First-principles data

- Mo3Se2STe3, sheet: Stillinger-Weber (force field) energy of mixing from MoSTe and MoSeTe as such sheets 2.294 meV/atom